Simulation summary

Task: estimate the PBEsol ΔSCF on r2SCAN+rVV10 geometries result for a surface Zn atom (bonded to 3 O, and to Cl of the adsorbate; 0.1 Å below the adsorbate-free surface's top heavy atom) beside the adsorbed product of the step MoO2Cl2 → MoO2Cl* + Cl* on bare wurtzite ZnO(10-10) (coverage 0.75 per nm²) (remark: its lab check passed, but had no case like this; the product may have lower forms).
Answer: E_B(Zn 2p3/2) − E_B(substrate Zn 2p3/2) 0.27 eV

Q: What does r2SCAN ΔSCF on r2SCAN+rVV10 geometries give for a surface Zn atom (bonded to 3 O; 1.4 Å below the adsorbate-free surface's top heavy atom) beside reacted H2O (split into OH (on Ga and In) and H (on O)) on bare non-crystalline InGaZnO4 (coverage = 0.86/nm2) (remark: its lab check passed, but had no case like this; one small patch, and a learned potential made the glass; other products may be lower)?
A: The E_B(Zn 2p3/2) − E_B(substrate Zn 2p3/2) is 1.05 eV, the Zn 2p3/2 initial-state shift vs. the substrate line is 0.95 eV and the screening component of the substrate-referenced zinc 2p3/2 binding-energy shift is 0.10 eV.